First-principles data

diamond-cubic Ge (Fd-3m), Al on Ge's site next to Sb on Ge's site, at the measured lattice, charge 0, C3v symmetry; DFT (r2SCAN); mean distance from Al to 3 Ge neighbours (for the defect's Al, 64-site cell, one k-point) 2.421 Å; net spin moment 0 μB